| Crystal | Symmetry | System | Method | Remark | Theoretical band gap [eV] |
|---|---|---|---|---|---|
| GaAlAs2 | C222 | +1.5% biaxial strain in the (010) plane | GLLB-SC | - | 1.47 |
| ZnIn | Pmma | - | BLYP | doubtful: it relaxed to a cell whose proportions differ from the given one's by over 8% | 0.00 |